DFT results

1. ZrWC2 (P-6m2), (11-20) surface, 9.1 Å film: DFT (r2SCAN) N(E) within ~0.2 eV of E<sub>F</sub> 0.533 states/eV per atom
2. CuAu(100) surface (Pmmn, orthorhombic), 4.2 Å thick layer: DFT-PBEsol N(E) within ~0.2 eV of E<sub>F</sub> 0.344 states/eV per atom
3. Sc<sub>6</sub>GaY<sub>3</sub>N<sub>10</sub> (Pm, monoclinic): AM05 (remark: doubtful: the gap is so narrow that the bands may be inverted) directionally averaged hole effective mass (harmonic mean) 0.365 mₑ
4. wurtzite Si<sub>0.5</sub>Ge<sub>0.5</sub>: SevenNet-l3i5 (machine-learned potential) atomic volume 21.9 Å³ per atom
5. WSSe (P-3m1, trigonal): DFT (LDA) electron effective mass m* 0.53 mₑ
6. Bi<sub>3</sub>Sb<sub>3</sub>Se<sub>2</sub>STe<sub>6</sub>, two-dimensional (2D) nanosheet: DFT (LDA) mean nearest-neighbour (NN) spacing 2.913 Å, out-of-plane distance between the outermost atoms 7.281 Å, unit-cell parameter a 7.240 Å, mean nearest-neighbour (NN) distance of selenium for a coordination number of 3 2.843 Å, mean nearest-neighbour (NN) distance of sulfur for a coordination number of 3 2.723 Å
7. GeBi<sub>2</sub>Se<sub>2</sub>Te<sub>2</sub> (R3m, rhombohedral): HSE03 computed bandgap 0.46 eV
8. orthorhombic barium plumbate, neutral H interstitial, 30-atom supercell, referenced to the pure elements: r2SCAN+D3(BJ) (remark: doubtful: it includes the strain energy of another functional's geometry) defect formation enthalpy ΔH<sub>f</sub> -0.85 eV
9. BN (P-6m2), sheet, 3 layers: DFT-PBE ionisation energy 5.78 eV
10. BiSbSe<sub>3</sub> (R3m, rhombohedral), two-dimensional (2D) nanosheet, 2-layer-thick film: PBE+D3(BJ) cleaving energy 0.41 J m⁻²
11. NiCoZrSi<sub>2</sub> (I-4m2, tetragonal), Hf on the Zr site, 1/5 substitution: DFT (r2SCAN) (remark: doubtful) net spin magnetic moment per cell 5.939 μ_B
12. Mo<sub>2</sub>WZrSe<sub>2</sub>Te<sub>6</sub> (Pm, monoclinic): rev-vdW-DF2 theoretical density 7.634 g/cm^3, mean nearest-neighbour (NN) spacing 2.673 Å, unit-cell parameter a 6.163 Å, lattice parameter b 3.519 Å, c-axis lattice parameter 13.95 Å, lattice parameter β (conventional cell) 90.03 degrees
13. α-PbO2-type titania(010) surface, 11.0 Å thick layer: revPBE (remark: doubtful: it includes the strain energy of another functional's geometry) specific surface energy 0.56 J m⁻² [observed: TiO2 (rutile, P42/mnm): mean surface energy 2.2 J/m² (surface enthalpy)]
14. Bi<sub>3</sub>Y<sub>4</sub>Sb (Pm-3m, cubic), neutral antisite Sb on the Bi sublattice, 32-atom supercell: DFT (r2SCAN) mean outward relaxation of the nearest neighbours around the defect -0.027 Å, largest displacement of a host atom 0.027 Å
15. LiF (lithium fluoride), (001) slab, 16.0 Å thick layer: DFT-PBEsol specific surface energy 0.35 J m⁻² [observed: LiF (Fm-3m): surface energy 0.34 J/m² (single crystal, solid-vapour)]
16. MnP (manganese monophosphide) (Pnma, orthorhombic), (100) slab, 7.7 Å thick layer: DFT (LDA) net magnetic moment μ 0.96 μ_B/atom